DFT results

polar o-phase (Pca21) HfO2 containing uncompensated O vacancies at a site concentration of 1.56%, (001) thin film biaxially strained by -2%, Hf32O63 simulation cell, single-domain state, x_1 along the long axis, x_3 along P measured from fluorite / r2SCAN meta-GGA (remark: not checked against measurements) / e33 -0.79 C/m² / e31 -1.00 C/m² / e32 -1.43 C/m² / e15 -0.06 C/m² / e24 0.78 C/m²
gas-phase reaction SnI3 → SnI2 + I / PBE0-D3(BJ) / BDE at 298 K 111.4 kJ/mol / reaction entropy at 298 K and 1 bar 124 J/(mol K)
amorphous Al2O3 with 7.2 OH per nm², inhibitor layer of ethanethiol (bound by EtSH + OH* → C2H5S* + H2O), 1.11 nm² cell / r2SCAN+rVV10 (remark: this method missed its lab check on layers' densities and losses; one patch of a glass that a learned potential made; the slab has a lower form) / reaction energy per added molecule from 0 to 0.9 per nm² 0.21 eV / reaction energy per added molecule from 0.9 to 1.8 per nm² 0.20 eV / reaction energy per added molecule from 1.8 to 2.7 per nm² 0.08 eV / reaction energy per added molecule from 2.7 to 3.6 per nm² 0.25 eV
Σ9 (11 11 -1)/(-1-11) [1-10] asymmetric tilt boundary in an fcc iridium bicrystal / LAK + Landauer transport (remark: the same calculation in r2SCAN missed its lab check) / area-specific resistance 0.627 fΩ m² / mean electron reflection probability for incidence from the (11 11 -1) grain 56.0 % / mean electron reflection probability for incidence from the (-1-11) grain 53.1 % / areal Landauer conductance 0.8698 ×10¹⁵ S/m²
SiCl2SiCl3(a) → SiCl3(a) + SiCl2(a) at the Si-terminated MoSi2(112) surface, tetragonal polymorph / rev-vdW-DF2 (remark: this method missed its lab check; only an estimate, as no saddle converged) / activation energy (Ea) relative to the adsorbed reactant state 0.56 eV
gaseous GeEt2Cl2, name: dichlorodiethylgermane / ωB97X-D3(BJ) / zero-point energy 3.683 eV
Ru at the Mo/TiN coincidence phase boundary, (110) plane of Mo against the Ti-terminated (111) plane of TiN, solute on the most compressed Mo site, one per 0.98 nm², 14:13 cell match, 0.8° rotation, TiN strain 0.2% and -2.7% / r2SCAN meta-GGA (remark: not checked against measurements; an idealized interface, with no sites tried inside the TiN) / segregation energy ΔE_seg from a bulk Mo substitutional site (negative if bound) -0.09 eV
SiH3Cl(ads) → SiH3(ads) + Cl(ads) on the W(110) surface / harmonic transition-state theory on RPBE//rev-vdW-DF2 (remark: it probably has a faster way to split; only an estimate, as no saddle converged) / log10(kf/s⁻¹) at 200 °C 8.6 / log10(kf/s⁻¹) at 300 °C 9.4 / log10(kf/s⁻¹) at 400 °C 10.0 / log₁₀(k_−1/s⁻¹), reverse step, per site with θ = 1 for each reacting adsorbate, T = 300 °C 5.0 / log10 of the reactive sticking coefficient at 300 °C 0.0
baddeleyite (ZrO2), tellurium atom occupying an oxygen lattice site, O site with 3 Zr ligands, mean bond length 2.09 Å, net spin moment 0 μB when the charge is +8 and 1 μB when it is +7 / r2SCAN meta-GGA (remark: it has rearranged away from the named sites; one charge is never the lowest (negative U); an unsure charge correction; the host also self-traps holes; such energies were too low in their lab check) / Franck-Condon photoionization energy for hole release from charge +8 2.96 eV
polar orthorhombic (Pca21) ZrO2 with Ti on 12.5% of the cation sites, stress-free, one quasi-random Zr28Ti4O64 cell / DFT (PBEsol) / mean strain-clamped static permittivity, electronic plus ionic 32.0 / static dielectric tensor component ε11 at fixed strain, with 1 along the long axis a 25.6 / static dielectric constant along b at fixed strain 35.2 / static dielectric constant parallel to the polarization axis c at constant strain 35.3
ZrN in Fm-3m, free-standing 0.92 nm thick (100) film, 4 atomic layers, 300 K, current along [011] / PBEsol on rescaled r2SCAN geometries (remark: not checked against measurements) / ballistic conductance per unit width G/W 12.6 G₀/nm / ballistic electrical conductance divided by cross-section area 1.08 ×10¹⁵ S/m² / bulk-normalized ballistic conductance per area 0.939 / conductivity normalised by its bulk value at the same constant τ 0.775
(0001)-oriented β-Si3N4 with 6.0 NH2 and 6.0 NH surface species per nm², band of the antisymmetric N-H stretch of hydrogen-bonded NH2 bonded to Si (one mode per cell) at the reacting site after the step N-H* + Hf(NEtMe)4 → N-Hf(NEtMe)3* + HNEtMe, 1.5 nm² surface cell / rev-vdW-DF2 (remark: such values missed their lab check in r2SCAN+rVV10; the product may have lower forms) / ν̃_harm 3461 1/cm
the reaction Al(CH3)2Cl2* → Al(CH3)Cl2* + CH3* on Al/Co-terminated CoAl(110) / r2SCAN+rVV10//rev-vdW-DF2 (remark: this method puts whole depositions too far uphill; a bond is so stretched that an adsorbate may be little more than its pieces; a pose with a barely broken bond is lower; the slab's lower magnetic state isn't used) / reaction energy with each species adsorbed separately -0.02 eV
V_O in amorphous In-Ga-Zn-O (In:Ga:Zn = 10:1:1 at. ratio), sample #6, 177 atoms / r2SCAN meta-GGA (remark: a learned potential made the glass; not checked against measurements; the RPA puts such levels lower in energy; corrected for the glass's own relaxation; the neutral vacancy may ionise in a larger cell) / Ec − E(+2/0), lowest-energy site for each charge state -0.67 eV
Al(C2H5)F* fragmentation step giving AlF* + C2H5* on a RhAl(110) slab with an Al/Rh mixed termination / rev-vdW-DF2 (remark: this method missed its lab check) / activation energy (Ea) relative to the adsorbed reactant state 0.62 eV
MoN in #62, copper atom occupying a molybdenum lattice site / r2SCAN meta-GGA (remark: not checked against measurements; the perfect host can distort, which makes this less sure) / heat of solution of copper (references: bulk Cu and bulk Mo) 2.05 eV
one iridium atom on an unsupported, defect-free monolayer of GaS, where the adatom comes to rest / r2SCAN+rVV10 / QTAIM charge of Ir -0.06 e / Hirshfeld magnetic moment of Ir 0.63 μB / net magnetic moment (spin) 1 μB / closest Ir–Ga distance 2.23 angstrom / closest Ir–S distance 2.28 angstrom
wurtzite AlN with Mg on 25% of the cation sites and Ta on 12.5% of the cation sites, stress-free, one quasi-random Al30Mg12Ta6N48 cell, single domain / r2SCAN+rVV10 (remark: this method missed its lab check) / piezoelectric charge constant d33 13.4 pm/V / piezoelectric charge constant d31 -4.7 pm/V / piezoelectric charge constant d15 -2.9 pm/V / d33,f with in-plane substrate clamping, along c 8.82 pm/V
gaseous Co(thd)3, thd: 2,2,6,6-tetramethyl-3,5-heptanedionato / PBE0-D3(BJ) / interatomic distance between the central cobalt atom and the oxygen atom of the ligand 1.866 angstrom / IAO charge on the central Co 1.35 e / Bader charge of the central Co atom 1.58 e
amorphous oxide with a metal composition of In:Ga:Zn = 4:2:3, O atom (of a hydroxyl; neighbours Zn at 2.02 Å (which has 4 O), In at 2.21 Å (6 O), Zn at 2.26 Å (5 O); H at 0.970 Å; 0.97 Å from the defect) at interstitial H (charge +1; as a hydroxyl; nearest metals Zn at 2.5 Å, Zn at 2.7 Å, Zn at 2.8 Å, In at 2.9 Å and Ga at 3.6 Å), broadening width 1 eV, energies corrected to reproduce the experimental peak in ZnO / r2SCAN with half a core hole (remark: not checked against measurements; a learned potential made the glass) / peak absorption cross section at the oxygen K edge (1st peak out of 4) 1.09 Mb / O K-edge absorption cross section at the 2nd of 4 peaks 1.11 Mb / photoabsorption cross-section σ at the 3rd of 4 O K-edge peaks 0.56 Mb / O K-edge XAS intensity at the top of peak 4 of 4 (as a cross section) 0.57 Mb
the gas-phase dissociative ionization e⁻ + Mn(OH)(CO)3 → Mn(OH)(CO)2 + CO⁺ + 2 e⁻ / ωB97M-V//ωB97X-D3(BJ) (remark: not checked against measurements; a ground state's spin is unsure) / thermodynamic threshold energy at 0 K 15.14 eV
the gas-phase ligand exchange Al(CH3CH(CH3)O)(CH3)2 + SiH2Cl2 → Al(CH3CH(CH3)O)(CH3)Cl + SiH2ClCH3 / PW6B95-D3(BJ)//ωB97X-D3(BJ) (remark: not checked against measurements) / Δ‡H at 298 K (singlet PES, referenced to separated reactants) 55.5 kJ/mol
substitutional chlorine impurity (Cl_O) in amorphous InGaZnO4, O site, original bond lengths 1.83 Å (Ga), 1.93 Å (Zn), 1.96 Å (Zn), Fermi energy at the CBM, relative to ½Cl2 and ½O2 / HSE06 (relaxed in HSE06) (remark: a learned potential made the glass; not checked against measurements; one site in one model) / formation energy of the defect in the +1 charge state 1.04 eV
interstitial O in amorphous In-Zn-O with an In/Zn atomic ratio of 5/1, at a site where it rests at charge 0 as a peroxide ion, with O bonded to Zn at 1.98 Å, Zn at 2.05 Å, In at 2.22 Å, and O bonded to Zn at 2.01 Å, In at 2.42 Å, In at 2.44 Å / HSE06 hybrid DFT (remark: a learned potential made the glass; not checked against measurements, and a related check on crystals missed; the RPA puts such levels lower in energy; one site in one model; includes a lasting rearrangement of the glass) / charge-state transition level (-2/0) under the CBM 0.40 eV
[Ga(H2O)6]³⁺(aq) + H3SiO4⁻(aq) ⇌ [Ga(H3SiO4)(H2O)5]²⁺(aq) + H2O, ligand, in any protonation state: silicate / ωB97M-V/C-PCM//B3LYP-D4 with no outer waters (remark: the same calculation in ωB97M-V/SMD missed its lab check) / log K for binding at 25 °C 30.9
N,N'-dimethylacetamidinate (Me-amd) dissociation Al(Me-amd)Cl2* → AlCl2* + Me-amd* on Al/Sc-terminated Al3Sc(111), Me-amd: N,N'-dimethylacetamidinate / optB88-vdW//rev-vdW-DF2 (remark: this method puts whole depositions too far uphill; a pose with a barely broken bond is lower) / reaction energy with each species adsorbed separately -0.02 eV
TS2 (Zr(OH)3-OZr(OH)3 + H3PO4, Zr–O cleavage, ZrO2 cluster model, aq.), 3 further explicit waters, etchant at 1 mol/L, a path on which the metal first binds the new group; at this point: Zr-O forms / B3LYP-D4/C-PCM / Zr–O(leaving group) distance 2.000 angstrom / modulus of the imaginary frequency ωi 445 1/cm / zirconium–oxygen separation along the forming bond 2.893 angstrom / angle between the forming bond and the leaving-group bond 80 °
bare GaAs(110) surface, reaction Te (adatom) + As (top layer) → Te (top layer) + As (adatom) (an adatom's exchange into the top layer), 1.35 nm² supercell / rev-vdW-DF2//r2SCAN+rVV10 (remark: not checked against measurements) / reaction energy ΔE 0.08 eV
the fourth transition state in the aqueous cleavage of the Si-N bond of Si(NHSiH3)(NH2)2-NHSiH3 (a cluster model of silicon nitride) by acid hydrolysis with H3O⁺, 3 further explicit waters, etchant at 1 mol/L, associative path; at this point: H transfer / B3LYP-D4/C-PCM / Si–N(leaving group) distance 1.815 angstrom / modulus of the imaginary frequency ωi 731 1/cm
wurtzite GaN with 25% Sc on the cation sublattice, (0001) epitaxial film, +2% biaxial strain, alloy modeled by one Ga36Sc12N48 SQS / r2SCAN+rVV10 (remark: not checked against measurements) / open-circuit LA velocity along c, vL^D 7.09 km s⁻¹
a 4-atom Mo cluster on Rh(111), lowest flat-lying form / DFT (PBEsol) / minimum Mo–Mo distance within the cluster 2.45 angstrom / shortest distance to a surface Rh atom 2.48 angstrom / cluster charge by Bader (QTAIM) partitioning 1.54 e / ms of the cluster (Hirshfeld, net) 0.0 μB / energy to detach the cluster from the support with its shape held frozen (positive if bound) 13.80 eV
S/Mo(110) with 10.7 S atoms nm⁻² adsorbed on the originally clean surface, reaction H2S(g) → S(surface) + H2(g), 0.84 nm² supercell / RPBE//r2SCAN+rVV10 (remark: r2SCAN+rVV10 missed its lab check) / mean reaction energy between zero coverage and this coverage -1.75 eV